Simulation summary

Compound & Space group & System & Theory & Result \\
\hline
Mg2Ga2S2Se3 & P-3m1 & - & rVV10 & min. optical phonon freq. at Γ (imag. as negative) 31.68 cm^-1 \\
Li2NbPO6 & R-3 & - & PBEsol & low-frequency dielectric constant 66 \\
Ag5PdSn2 & I4/mmm & - & LDA & formation energy per atom -0.1 eV atom⁻¹ \\
HfSnO4 & Pmmm & - & HSE06 & calculated direct gap Eg,dir 3.790 eV \\
NaAlS2 & I-4m2 & - & MACE-MPA-0 (machine-learned potential) & formation energy per atom -1.1 eV atom⁻¹ \\
CaScTeSe & R3m & constrained to the CaYTeSe lattice & r²SCAN-L & DOS near EF (about ±0.2 eV) 0.661 states/eV per atom; Fermi-surface average of vF 3.334 10⁵ m/s \\
KRbLaAsSe4 & P2/m & - & HSE06 & calculated direct gap Eg,dir 2.094 eV \\
TiTaNb2Ge2 & P4mm & - & r²SCAN & average volume per atom 17 Å³ per atom \\
Li2BaSbP & I4mm & - & PBEsol & bulk modulus 40 GPa \\
HgZn3STe3 & R3m & - & Stillinger-Weber (force field) & bulk modulus 63 GPa \\
Ir4NiAu & P4/mmm & - & HISS & min. optical phonon freq. at Γ (imag. as negative) 61.83 cm^-1 \\
Hf2Si & I4/mcm & (001)-plane biaxial strain: -1.2% & HSEsol & average volume per atom 18 Å³ per atom \\
Hg3Se2Te & P3m1 & - & r²SCAN+SOC & average volume per atom 31 Å³ per atom \\
La2Rh & Pnnm & - & HSE06 & bulk modulus 38 GPa \\
BiP3O4F4 & P1 & - & rVV10 & average volume per atom 16 Å³ per atom \\
RbO2Cl & Cmcm & - & LDA & calculated E_gap 2.2 eV \\